With r2SCAN, we obtain for a Ga atom (bonded to 4 O; to 5 O without the defect; 2.27 Å from the defect) at an O vacancy holding one H (charge +1; as H on metal; the missing O was bonded to 3 In and 1 Ga; nearest metals In at 2.2 Å, Ga at 2.3 Å, In at 2.3 Å, In at 2.7 Å and Ga at 3.6 Å) in non-crystalline InGaZnO<sub>4</sub> (remark: not checked against measurements; a learned potential made the glass; without the cell's charged background, about 0.2 eV higher per unit of positive charge; with the core hole its sign may differ) a Ga 1s binding energy shift without final-state effects, relative to the Ga average in the defect-free film of -0.15 eV and an initial-state Ga 1s core-level binding energy shift relative to the same atom in the defect-free structure of 0.17 eV.